Computed values

compound  space group  system  theory  ΔHf [eV atom⁻¹]
TiKO₂  P4₁2₁2  -  r2SCAN+rVV10  -2.57
Ni₅SrSi₂P  Cmcm  -  r2SCAN  -0.65
K3Mn5Al2Ti2O18  P1  -  r2SCAN+rVV10  -2.55
Ta₂HfC₂  R3̄m  -  r2SCAN  -0.86
GaIn₂Mg  P1  -  r2SCAN  -0.09
BaKAs  F4̄3m  -  r2SCAN  -0.97
Cs3MnCl5  I4/mcm  -  r2SCAN+U  -2.09
Zr2AuIn2  P4/m  -  r2SCAN  -0.42
AuSbP₅  P2₁/m  spin polarisation off  r2SCAN+rVV10  -0.01
Al₂Cu₂O₅  P1̄  -  r2SCAN  -2.12
BeB₁₂N₂  R3̄m  -  r2SCAN  -0.49
BiSr₃O₅  P1  -  r2SCAN  -2.42